NaNi₃O₆ (space group C2/m, No. 12) | r²SCAN | compression modulus: 76 GPa
bismuth diselenide (101̄1) (space group R3̄m, No. 166) | r2SCAN+D4 | specific surface energy: 0.2 J m-2
Y2Cu2Zn (space group Immm), (112) surface | GGA-PBEsol | work function: 3.6 eV
Bi₄As₂Se₃ (space group P3̄m1, No. 164) | r²SCAN | density: 7.61 g/cm^3 | energy above the lowest-energy combination of other phases: 24 meV per atom | cohesive energy (E_coh): 2.72 eV/atom | Fermi-level density of states: 0.09 per eV per atom
LaPd₂B₂C (space group I4/mmm, No. 139) | r²SCAN | magnetic moment per atom: 0.0 μB/atom
CaPdF₄ (space group I4/mcm, No. 140) | r2SCAN+rVV10 | density: 4.66 g/cm^3 | energy above the lowest-energy combination of other phases: 13 meV per atom | cohesive energy (E_coh): 4.55 eV/atom; vs experiment: density 4.58 g/cm³ (KBrF4 type, X-ray)
Sr₂P₂S₆ (100) (space group P2₁/c, No. 14) | r²SCAN | specific surface energy: 0.3 J m-2
cubic perovskite BZO, interstitial hydrogen | r2SCAN, against HSE06's band edges | donor transition level below the conduction band minimum: 0.79 eV | E_A − E_V: 3.89 eV | ionisation energy of the defect's deepest level with respect to the closer band edge: 0.79 eV | ΔE_form(H_i, q = +1, E_F = E_VBM) for a H₂ gas reservoir: -1.44 eV
Ca₄ZnO₅ (space group I4, No. 79) | an optimally tuned hybrid with spin-orbit coupling | calculated E_gap: 5.8 eV
Cu₃Nb₂O₈ (space group P1̄, No. 2) | r2SCAN+rVV10 | magnetic moment per atom: 0.0 μB/atom
Sr₈PbCu₇F₃₂ (space group Immm, No. 71) | r2SCAN+U | calculated band-gap energy (incl. SOC): 2.46 eV
rock-salt tungsten carbide | r²SCAN | density: 15.65 g/cm^3 | cohesive energy (E_coh): 7.48 eV/atom | Fermi-level density of states: 0.498 per eV per atom; vs experiment: WC (P-6m2): cohesive energy 376 kcal/mol; WC (α, hexagonal, P-6m2): density 15.7 g/cm³ (293 K)
fluorite-type CoSi2 (space group Fm-3m), (111) surface | BEEF-vdW, on RPBE's structures | H adsorption energy (BEEF-vdW): -0.34 eV | adsorption energy ΔE_ads of CO calculated with the BEEF-vdW functional: -1.39 eV | BEEF-vdW adsorption energy difference E_ads(H) − E_ads(CO): 1.05 eV
HfCrB4 (space group Pbam) | r²SCAN | V/N: 9 A^3/atom
La3PBr3 (space group I4132), (210) surface | r²SCAN (remark: perhaps lowered by a distortion) | specific surface energy: 0.6 J m-2
Ag₂ZrTe₃ (space group C2/m, No. 12) | HSE | calculated E_gap: 0.9 eV
Ti3GeO8 (space group P2/m), (102) surface, against: GaAs | band alignment (HSE06, as a correction to r2SCAN) | HSE06 conduction band offset relative to GaAs: -1.19 eV | HSE06 hole injection barrier from GaAs: 3.03 eV | lower of the electron and hole barriers from GaAs (HSE06, most stable facet): -1.19 eV
barium calcium tungstate (space group Fm3̄m, No. 225), no spin | r²SCAN | ΔH_f: -3.1 eV/atom
InAlSe₃ (space group P6₁, No. 169) | HSE | magnetic moment per atom: 0.0 μB/atom
In₁₆BiAs₁₅ (space group I4̄3m, No. 217) | HSEsol | ΔH_f: -0.3 eV/atom
ScRh₂Sn₂ (space group Pmmn, No. 59) | r²SCAN | V/N: 19 A^3/atom
Zn₃BeS₄ (112̄0) (space group R3m, No. 160) | RPBE | E_ad of H using RPBE: 1.85 eV
Zn₅Te₄S (space group Imm2, No. 44) | HSE | ΔH_f: -0.7 eV/atom
AlVO₃ (space group R3c, No. 161) | r2SCAN+U | ΔH_f: -2.9 eV/atom